Computed values

Task: estimate the r2SCAN+rVV10 result for AlN(10-10), with one NH2 on each top Al and one H on each top N, after adsorbing 6.5 HF per nm² (A = 0.93 nm² per surface cell).
Answer: highest occupied state of the slab's upper half relative to the vacuum level -5.71 eV and LUMO level of the upper half of the slab relative to vacuum -0.72 eV

Q: What does DD-PBE0 give for Cl on O's site in amorphous In-Zn oxide (In:Zn = 2:1) (at an O site originally bonded to Zn at 1.87 Å, In at 2.04 Å, Zn at 2.05 Å) (remark: a learned potential made the glass; not checked against measurements; one site in one model)?
A: The (+1/-1) CTL below the CBM is -0.35 eV.